Simulation summary

When L10 NiFe (space group P4/mmm) is calculated with PBE, the mean density of states in a window of roughly ±0.2 eV centred on EF is 0.586 states/eV per atom, the average Fermi velocity is 4.887 10⁵ m/s, the degree of spin polarisation around EF is -39.75 % and the maximum spin magnetic moment on a single atom is 2.724 μB. Experimentally, Fe0.5Ni0.5 (alloy, Fm-3m) has an ordered moment of 2.54 μB (single crystal, for Fe, 300 K, disordered, neutron scattering).
When a (10-11) slab of Li2N2Sn (space group P-3m1) (d_slab = 10.0 Å) is calculated with PBE+D3(BJ), the VBM depth below vacuum is 3.13 eV.
We ran PBE+D3(BJ) on a neutral Se vacancy (site 3 of 7) in Ga8Se7S (space group P3m1) (48-atom cell) and found that its calculated widest band gap in the vicinity of the Fermi level is 0.451 eV and its calculated E_gap (HOMO-LUMO) is 0.451 eV.
When a neutral C vacancy (VC) (next to 6 Ta) in AlCHfTa (space group P-3m1) (32-atom supercell, elemental reference states) is calculated with PET-OMAD-S (machine-learned potential), the formation energy is 2.75 eV.
When BiS2Sb3Te4 (space group Cm) is calculated with PBE+D3(BJ), the ΔEf is -0.24 eV per atom.
We ran RPBE on rubidium on the potassium site in tetragonal KBi$_2$ (space group I4$_1$/amd, #141) (1-in-8 doping, with +3.6% equibiaxial strain parallel to (001)) (remark: doubtful) and found that its mean density of states in a window of roughly ±0.4 eV centred on EF is 0.465 states/eV per atom.
When a (10-10) slab of gallium nitride (d_slab = 8.3 Å) is calculated with PBE (remark: doubtful: it includes the strain energy of another functional's geometry), the γ_surf is 1.69 J/m2.
We ran PBE on a substitutional Ag dopant (AgAu) in bcc gold (1 out of 32) (remark: doubtful) and found that its substitutional energy is -0.13 eV.
When a (100) slab of iron diboride (space group Pnma) (d_slab = 11.9 Å) is calculated with WC, the electron work function is 5.26 eV.
We ran HSE06+D3(BJ) on a neutral S vacancy (site 3 of 4) in Mg6ZnS7 (space group R-3m) (42-atom cell) and found that its calculated widest band gap in the vicinity of the Fermi level is 1.143 eV and its calculated E_gap (HOMO-LUMO) is 1.117 eV.
When a neutral Ga vacancy (VGa) (4-fold site) in GaLuO3 (space group Cm) (30 atoms per supercell) is calculated with r2SCAN+D4, the total spin magnetic moment of the cell is 3 μB and the maximum spin magnetic moment on a single atom is 0.533 μB.
We ran PBE on low quartz (silica) and found that its ΔEf is -2.80 eV per atom. Measurements on SiO2 (P3221) find a formation enthalpy of -910.94 kJ/mol (alpha quartz).
We ran PBEsol on a (11-20) slab of CoCuGe2Hf2 (space group R3m) (d_slab = 8.2 Å) (remark: doubtful: the gap is so narrow that the bands may be crossed or inverted) and found that its calculated bandgap is 0.02 eV.
We ran PBEsol on Mg4S3Te (space group Pm-3m) and found that its bulk modulus B0 is 68 GPa.
We ran PBE on Ge5Si3 (space group P3m1) and found that its ΔEf is 0.03 eV per atom.
When a film, in (10-10) orientation, of CrFe2 (approx. thickness: 10 Å, orientation: {211} (parent cubic basis), substitution: Ni for outermost Fe) is calculated with PBEsol, the electron work function is 5.05 eV.
When a (110) slab of AlCu (space group P4/mmm) (d_slab = 7.9 Å) is calculated with LDA, the electron work function is 4.58 eV.
We ran PBE+D3(BJ) on a neutral W vacancy (VW) (next to 5 S and 1 Se) in NbS5Se3W3 (space group Cm) (24-atom supercell, elemental reference states) and found that its formation energy is 5.67 eV.
We ran PBEsol on Cu2LaSi2 (space group I4/mmm) and found that its mean density of states in a window of roughly ±0.2 eV centred on EF is 0.282 states/eV per atom.
When a (11-20) slab of Pb5SSe2Te2 (space group R3m) (d_slab = 6.6 Å) is calculated with PW91, the calculated bandgap is 0.56 eV.
We ran PBE on a (100) slab of BiSbSe3 (space group Pnma) (d_slab = 5.8 Å) and found that its electron affinity (EA) is 4.48 eV.
When a (11-20) slab of tungsten phosphide (space group P-6m2) (d_slab = 6.4 Å) is calculated with PBEsol, the γ_surf is 2.60 J/m2.
We ran SevenNet-0 (machine-learned potential) on Rb substituting for Cs in cubic perovskite CsCdF3 (space group Pm-3m) (1 in 8) and found that its substitutional energy is 0.00 eV.
When BaCaRe2H18 (space group P-3m1) is calculated with PBE, the ε∞ (isotropic average) is 4.036.